tetragonal ordered Si0.5Ge0.5 [#115]; r²SCAN; strong optical absorption onset E_onset at 10 μm⁻¹ 2.233 eV; 589 nm reflectivity 42.33 %; refractive index n (λ = 589 nm) 4.714; optical constant k at λ = 589 nm 0.205; refractive index n (λ = 193 nm) 0.962; optical constant k at λ = 193 nm 2.779
hexagonal MgCdZnSe3 [#186], at 6 GPa; GGA-PBEsol; strong optical absorption onset E_onset at 10 μm⁻¹ 2.977 eV; 589 nm reflectivity 22.85 %; refractive index n (λ = 589 nm) 2.822; optical constant k at λ = 589 nm 0.152; refractive index n (λ = 193 nm) 2.485; optical constant k at λ = 193 nm 2.201
Pb2HgSn3S6 [C2/m]; HSE; strong optical absorption onset E_onset at 10 μm⁻¹ 1.253 eV; 589 nm reflectivity 48.57 %; refractive index n (λ = 589 nm) 4.904; optical constant k at λ = 589 nm 1.813; refractive index n (λ = 193 nm) 0.961; optical constant k at λ = 193 nm 2.012
rhombohedral PbTiO3 [#160], on the lattice of PbHfO3; DSH; strong optical absorption onset E_onset at 10 μm⁻¹ 5.046 eV; 589 nm reflectivity 16.26 %; refractive index n (λ = 589 nm) 2.352; optical constant k at λ = 589 nm 0.000; refractive index n (λ = 193 nm) 3.114; optical constant k at λ = 193 nm 1.903; vs lab value: unstrained PbTiO3 (P4mm): refractive index = 2.668 (ceramic, at 633 nm)
rhombohedral MgPb5Se6 [#155]; GGA-PBEsol; strong optical absorption onset E_onset at 10 μm⁻¹ 1.538 eV; 589 nm reflectivity 41.11 %; refractive index n (λ = 589 nm) 4.310; optical constant k at λ = 589 nm 1.038; refractive index n (λ = 193 nm) 1.032; optical constant k at λ = 193 nm 1.585
tetragonal ZnTa2O6 [#136], +1.5% biaxial strain in the (100) plane, other dimensions held; r²SCAN; strong optical absorption onset E_onset at 10 μm⁻¹ 3.856 eV; 589 nm reflectivity 16.64 %; refractive index n (λ = 589 nm) 2.378; optical constant k at λ = 589 nm 0.000; refractive index n (λ = 193 nm) 1.780; optical constant k at λ = 193 nm 1.517
rhombohedral ScSiO [#166]; evGW0@PBEsol; strong optical absorption onset E_onset at 10 μm⁻¹ 2.035 eV; 589 nm reflectivity 39.16 %; refractive index n (λ = 589 nm) 4.218; optical constant k at λ = 589 nm 0.710; refractive index n (λ = 193 nm) 1.741; optical constant k at λ = 193 nm 1.859
tetragonal Al2GeS [#122], at 2 GPa; r²SCAN; strong optical absorption onset E_onset at 10 μm⁻¹ 2.514 eV; 589 nm reflectivity 32.34 %; refractive index n (λ = 589 nm) 3.635; optical constant k at λ = 589 nm 0.095; refractive index n (λ = 193 nm) 1.495; optical constant k at λ = 193 nm 2.147
tetragonal Li3BiSe4 [#121]; HSE; strong optical absorption onset E_onset at 10 μm⁻¹ 1.712 eV; 589 nm reflectivity 30.41 %; refractive index n (λ = 589 nm) 2.660; optical constant k at λ = 589 nm 1.376; refractive index n (λ = 193 nm) 1.726; optical constant k at λ = 193 nm 1.081
tetragonal BaAgPO4 [#82]; r²SCAN; strong optical absorption onset E_onset at 10 μm⁻¹ 5.912 eV; 589 nm reflectivity 6.663 %; refractive index n (λ = 589 nm) 1.696; optical constant k at λ = 589 nm 0.000; refractive index n (λ = 193 nm) 2.128; optical constant k at λ = 193 nm 0.408
Ag2HfSeO6 [R3], on the lattice of Ag2HfTeO6; HSE; strong optical absorption onset E_onset at 10 μm⁻¹ 4.112 eV; 589 nm reflectivity 11.30 %; refractive index n (λ = 589 nm) 2.013; optical constant k at λ = 589 nm 0.011; refractive index n (λ = 193 nm) 2.114; optical constant k at λ = 193 nm 0.450
cubic FrKScAgCl6 [#216]; RS-DDH; strong optical absorption onset E_onset at 10 μm⁻¹ 6.761 eV; 589 nm reflectivity 6.851 %; refractive index n (λ = 589 nm) 1.709; optical constant k at λ = 589 nm 0.000; refractive index n (λ = 193 nm) 2.055; optical constant k at λ = 193 nm 0.111